DFT results

When Cu2HgSiTe3S (Cm) is calculated with QSGW with the vertex, the vertex-corrected QSGW band gap is 0.94 eV and the lowest direct QP bandgap (QSGW incl. vertex correction) is 1.03 eV.
When Cd2Si(P2O7)2 (C2/c) is calculated with DFT-r2SCAN, the ε_elec from r2SCAN is 2.62.
When Al2GeTe (Pmc21) is calculated with r2SCAN+rVV10, the mass density is 3.98 g/cc, the energy above the convex hull of competing phases is 10 meV per atom and the cohesion energy is 3.75 eV per atom.
We ran r2SCAN+U+rVV10 on beta-copper tetraborate and found that its cell volume per atom is 7.4 Å3/atom.
When a neutral O vacancy defect in tetragonal lead(II) tellurite (O-rich chemical potentials) is calculated with r2SCAN+rVV10, the defect formation enthalpy ΔHf is 2.78 eV.
We ran G0W0 with spin-orbit coupling on SrMg2Bi2 (P-3m1) and found that its calculated band-gap energy is 0.83 eV.
When a Ca2FeN2(20-1) slab (C2/m) is calculated with DFT-r2SCAN, the ionization energy is 2.16 eV.
When Bi7InV24O72 (C2) is calculated with DFT-HSE06, the calculated band-gap energy is 3.97 eV.
When a Ba17Cr12SnS36(110) slab (P1) is calculated with DFT-r2SCAN, the γ_surf is 0.56 J m⁻².
We ran DFT-HSE06 on Sc2TeSe2 (Immm) and found that its cell volume per atom is 27.0 Å3/atom.
We ran r2SCAN+rVV10 on Sc10Ge3Sb3 (P-62m) and found that its mass density is 5.04 g/cc, its energy above the convex hull of competing phases is 28 meV per atom, its cohesion energy is 4.86 eV per atom and its Fermi-level density of states is 0.70 per eV per atom.
We ran DFT-HSE06 on SrLa8Sc7O24 (P-1) (remark: the magnetic order is undecided) and found that its magnetic moment per atom is 0.03 μB per atom.
When Hf4CN (Imma) is calculated with DFT-r2SCAN, the bulk modulus K is 163 GPa.
We ran r2SCAN+U on β'-Mo9O26 and found that its hydrostatic bulk modulus is 86 GPa and its ω_max(Γ) without LO-TO splitting is 949 cm-1.
When LiY3Al2 (P-3m1) is calculated with DFT-r2SCAN, the mass density is 3.77 g/cc, the energy above the convex hull of competing phases is 5 meV per atom, the cohesion energy is 3.86 eV per atom and the Fermi-level density of states is 0.59 per eV per atom.
We ran DFT-HSE06 on BaSr11V24O72 (Pm) and found that its calculated band-gap energy is 4.32 eV.